Computed values

Hf2CrZn (P4/mmm, no. 123); HSE06 hybrid DFT; density of states within about 0.2 eV of the Fermi level: 0.651 states/eV per atom; mean Fermi velocity: 3.591 10⁵ m/s
tetragonal yttrium dicarbide, [110] axis strained uniaxially by -1%; GGA-PBEsol; density of states within about 0.2 eV of the Fermi level: 0.247 states/eV per atom; mean Fermi velocity: 9.522 10⁵ m/s; energy relative to the unstrained cell: 1.288 meV/atom; uniaxial stress, positive in tension: -2.377 GPa
Ti2Cr (I4/mmm), +3% biaxial strain in the (001) plane; TASK; density of states within about 0.2 eV of the Fermi level: 1.517 states/eV per atom; mean Fermi velocity: 2.491 10⁵ m/s
InGeBi (Cm, no. 8); r2SCAN meta-GGA; density of states within about 0.2 eV of the Fermi level: 0.404 states/eV per atom; shear modulus (Hill average): 16.15 GPa; Young's modulus (Hill average): 41.94 GPa; Poisson's ratio (Hill average): 0.299; longitudinal speed of sound in a polycrystal: 2.637 km/s; transverse speed of sound in a polycrystal: 1.413 km/s
Rh2CoAs (I4/mmm), on the lattice of Rh2CoSb; HSE06 hybrid DFT; density of states within about 0.2 eV of the Fermi level: 0.271 states/eV per atom; spin polarisation near the Fermi level: 3.97 %; largest spin moment on one atom: 2.412 μB
ordered PbHgS1.5Te0.5 (Pmmm, no. 47), keeping the Cd2Hg2S3Te lattice; GGA-PBEsol; density of states within about 0.2 eV of the Fermi level: 0.239 states/eV per atom
Ba5Cd (C2/m, no. 12); HSE06 hybrid DFT; density of states within about 0.2 eV of the Fermi level: 1.126 states/eV per atom; shear modulus (Hill average): 7.01 GPa; Young's modulus (Hill average): 16.94 GPa; Poisson's ratio (Hill average): 0.207; longitudinal speed of sound in a polycrystal: 2.220 km/s; transverse speed of sound in a polycrystal: 1.349 km/s
Pt3SeS3Te2 (P3m1, no. 156); rev-vdW-DF2; density of states within about 0.2 eV of the Fermi level: 0.362 states/eV per atom
LaCuGe (P-6m2); r2SCAN meta-GGA; density of states within about 0.2 eV of the Fermi level: 0.549 states/eV per atom; mean Fermi velocity: 2.506 10⁵ m/s
SrNiGe2 (Cmcm, no. 63), +1.2% (010) biaxial strain; r2SCAN meta-GGA; density of states within about 0.2 eV of the Fermi level: 0.508 states/eV per atom; energy relative to the unstrained cell: 1.858 meV/atom; mean in-plane stress, positive in tension: 1.323 GPa
Ta2WGe2 (P4/mbm, no. 127), -1.5% (001) biaxial strain; r2SCAN meta-GGA; density of states within about 0.2 eV of the Fermi level: 0.477 states/eV per atom; energy relative to the unstrained cell: 8.304 meV/atom; mean in-plane stress, positive in tension: -5.503 GPa
Ag7Cu (Fm-3m); GGA-PBEsol; density of states within about 0.2 eV of the Fermi level: 0.286 states/eV per atom
F (elemental fluorine) (I4/mmm, no. 139); r2SCAN+rVV10; density of states within about 0.2 eV of the Fermi level: 0.531 states/eV per atom; mean Fermi velocity: 7.003 10⁵ m/s
Ti2ZrSe5Te (P3m1), -3% biaxial strain in the (0001) plane; DFT-LDA; density of states within about 0.2 eV of the Fermi level: 0.328 states/eV per atom
LaPtGe2 (Cmcm, no. 63), under uniaxial strain of +3.6% in the [010] direction, other dimensions fixed; GGA-PBEsol; density of states within about 0.2 eV of the Fermi level: 0.362 states/eV per atom; energy relative to the unstrained cell: 13.47 meV/atom; uniaxial stress, positive in tension: 5.676 GPa
MoNi3 (P63/mmc); r2SCAN meta-GGA; density of states within about 0.2 eV of the Fermi level: 0.986 states/eV per atom
MoMnIrGe (F-43m), -1% uniaxial strain along [001]; DFT-LDA; density of states within about 0.2 eV of the Fermi level: 0.349 states/eV per atom; mean Fermi velocity: 3.429 10⁵ m/s; spin polarisation near the Fermi level: 30.59 %; largest spin moment on one atom: 2.518 μB; magnetocrystalline anisotropy (positive for an easy axis): -0.035 meV/atom; magnetocrystalline anisotropy per volume (positive for an easy axis): -0.421 MJ/m³
Cu2Te2Se (C2/m, no. 12), keeping the Ag2Te2Se lattice; WC; density of states within about 0.2 eV of the Fermi level: 0.714 states/eV per atom
Nb4Li3 (P6/mmm, no. 191); DFT-LDA; density of states within about 0.2 eV of the Fermi level: 0.997 states/eV per atom
Mn2Mo (C2/m); r2SCAN meta-GGA (remark: doubtful); density of states within about 0.2 eV of the Fermi level: 0.876 states/eV per atom; spin polarisation near the Fermi level: -3.98 %; largest spin moment on one atom: 3.390 μB
SiC (carborundum) (P21/m, no. 11), under 2.5 GPa; HSE06 hybrid DFT; density of states within about 0.2 eV of the Fermi level: 0.119 states/eV per atom
SrReTeO6 (P312); GGA-PBEsol; density of states within about 0.2 eV of the Fermi level: 0.429 states/eV per atom; spin polarisation near the Fermi level: 95.32 %; largest spin moment on one atom: 0.570 μB
ordered TiSe1.5Te0.5 (P3m1, no. 156), keeping the Mo2Se3Te lattice; LAK; density of states within about 0.2 eV of the Fermi level: 0.479 states/eV per atom
Au3TaTe4 (P-42m, no. 111); MN15-L; density of states within about 0.2 eV of the Fermi level: 0.072 states/eV per atom
TiCo (Pm-3m), +2% biaxial strain in the (110) plane, other dimensions held; rev-vdW-DF2; density of states within about 0.2 eV of the Fermi level: 1.217 states/eV per atom; mean Fermi velocity: 3.064 10⁵ m/s; spin polarisation near the Fermi level: 10.20 %; largest spin moment on one atom: 0.739 μB
rutile molybdenum(IV) oxide, +0.75% (110) biaxial strain; HSE06 hybrid DFT; density of states within about 0.2 eV of the Fermi level: 0.081 states/eV per atom; spin polarisation near the Fermi level: 100 %; largest spin moment on one atom: 1.407 μB
CoPt2Cu3 (Pmmm, no. 47); DFT-LDA; density of states within about 0.2 eV of the Fermi level: 0.747 states/eV per atom; spin polarisation near the Fermi level: -46.28 %; largest spin moment on one atom: 1.775 μB
InAl3N3Sb (Cm, no. 8); r2SCAN meta-GGA; density of states within about 0.2 eV of the Fermi level: 0.209 states/eV per atom
Mg2AlSi2 (Immm, no. 71), [010] axis strained uniaxially by -0.8%; optB88-vdW; density of states within about 0.2 eV of the Fermi level: 0.343 states/eV per atom
Zr2AlB (R-3m, no. 166); GGA-PBEsol; density of states within about 0.2 eV of the Fermi level: 0.586 states/eV per atom; mean Fermi velocity: 3.832 10⁵ m/s
Sc3CoAg2 (P4/mmm, no. 123), (001) plane strained biaxially by +2.25%, remaining dimensions unchanged; LAK; density of states within about 0.2 eV of the Fermi level: 0.586 states/eV per atom; spin polarisation near the Fermi level: 13.23 %; largest spin moment on one atom: 1.537 μB
In4NPSb2 (R3m, no. 160), (0001) plane strained biaxially by +3%, remaining dimensions unchanged; GGA-PBEsol; density of states within about 0.2 eV of the Fermi level: 0.162 states/eV per atom; energy relative to the unstrained cell: 15.60 meV/atom; mean in-plane stress, positive in tension: 2.989 GPa